## Na2LaTlI6 (R3), under an applied pressure of 3 GPa
r2SCAN+D4 results
lowest optical phonon at the zone centre (negative if imaginary): 25.84 cm⁻¹
mean electronic relative permittivity: 4.309
long-wavelength refractive index (mean over directions): 2.076
birefringence (extraordinary less ordinary index): -0.022